Computed values

formula; symmetry; system; method; result
Ba2SiSe2S2; P21/m; -; a fit to the RPA's screening (on r2SCAN's bands); range-separation parameter μ 1.22 Å⁻¹
(100) Zn4MgO5 surface; I-4m2; -; r2SCAN+rVV10; E_surf 1.41 J/m2
Rb3Se2H; P21/c; -; r2SCAN+rVV10; volume per atom 33.6 Å3/atom
(114) Zn4Hg3Mg8CaS16 surface; I-4m2; -; r2SCAN meta-GGA; E_surf 0.54 J/m2
CaGaH5; P21; -; r2SCAN meta-GGA; net spin moment 0.00 μ_B/atom
Cu3La4O4S4; I-42m; -; r2SCAN meta-GGA; theoretical Eg 0.00 eV
Hg4Ag5P8Cl5; C2/m; -; r2SCAN+rVV10; net spin moment 0.00 μ_B/atom
(01-12) InF3 surface; R-3c; -; r2SCAN meta-GGA; E_surf 0.78 J/m2
(221) B2 AlPd surface; Pm-3m; -; r2SCAN meta-GGA; E_surf 1.57 J/m2
Cu2ZnGeSe2S2; Pmn21; (010) surface; the study of adsorption in HSE06 (starting from r2SCAN's structures); adsorption energy E_ads of H at the HSE06 level 1.15 eV
HgO2; Pbca; (001) surface; r2SCAN meta-GGA; E_surf 0.21 J/m2
W8Sn7PdO32; C2; -; r2SCANh; theoretical Eg 1.72 eV
(012) YSrLiS3 surface; Pnma; -; r2SCAN meta-GGA; E_surf 0.69 J/m2
Ag3PTe4; Pmn21; -; HSE06 hybrid DFT; theoretical minimum vertical gap between the valence and conduction bands 0.64 eV
Tb16LiP15; Im-3m; -; r2SCAN meta-GGA; ΔHf -1.73 eV atom⁻¹
elpasolite AlLiNa2H6; -; -; HSE06 hybrid DFT; ΔHf -0.26 eV atom⁻¹